Simulation summary

scalar-relativistic r²SCAN predicts that an isolated pair of neutral Br and W atoms (lowest electronic state found, the interaction energy over the bare nuclei's repulsion) (remark: not checked against measurements) has a screening function (0.8 Å apart) of 0.0114, a screening function (0.9 Å apart) of 0.00792 and a screening function (1 Å apart) of 0.00556.